Crystal, Case, Method, Remark, Result
aqueous oxidation of the Si-H bond of SiH2(NH2)-H (a cluster model of hydrogen-rich nitride or polysilazane) by peracetic acid, "1 M etchant, +3 explicit H2O, multi-step oxidation", LC-ωPBE-D3(BJ)/SMD//B3LYP-D4, "this method missed its lab check; probably overstates the barrier, as another protonated group would leave first", "Gibbs energy barrier at 25 °C (largest rise from the reactants or any minimum reached first) 82.8 kJ/mol; log10 of the Eyring rate per bond in s⁻¹ (25 °C, 1 mol/L of etchant) -1.7"
decomposition of WO2Cl2* to WOCl2* + O* over silicon-terminated tetragonal WSi2(112) with preadsorbed tungsten (18.5 atoms/nm²), surface cell area 1.24 nm², harmonic transition-state theory on r2SCAN+rVV10//rev-vdW-DF2, "the same calculation in rev-vdW-DF2 missed its lab check on clean surfaces' barriers; the surface itself rearranges; an adsorbed state may be short-lived; it may split as it lands; the barrier may be too high, as the path starts above the reactants' lowest state; the layer is metastable; only an estimate, as no saddle converged; may be too fast, as any rise to the separated fragments isn't counted; further bonds break past the saddle", log10 of the forward rate constant in s⁻¹ (200 °C) 0.8; log10 of the forward rate constant in s⁻¹ (300 °C) 3.0; log10 of the forward rate constant in s⁻¹ (400 °C) 4.5
Mn solute at the Σ5(001) twist GB in bcc Mo, "on Mo sites, solute coverage 1.01 atoms/nm²", r²SCAN, the functionals differ on the solute's moment, magnetic moment of the Mn solute 2.83 μB
Si(100)-(2×1):H (one H per dimer atom), "reaction Si-H* + P(NMe2)3 → Si-P(NMe2)2* + HNMe2 (ligand exchange on a hydrogen-ended surface), 1.18 nm² supercell", r2SCAN+rVV10, so low a frequency is only rough, lower bound on the transition state's imaginary frequency 35 cm-1